Computed values

Crystal  Symmetry  Case  Method  Result
HfO2: polar orthorhombic HfO2 with 1 Al, 1 La and 1 O added, and 2 Hf removed, in charge state −2, structure 67f0de  -  -  Ours   (PBEsol)  energy relative to the starting structure -0.24 eV
K2HfI6  P-3  -  rev-vdW-DF2  heat of formation -1.17 eV/atom
TbMgNi2Sb2  P-4m2  -  DFT (r2SCAN)  heat of formation -0.67 eV/atom
Zr2AlN MAX phase  -  (11-20)-oriented surface  r2SCAN+rVV10  surface energy 2.14 J/m2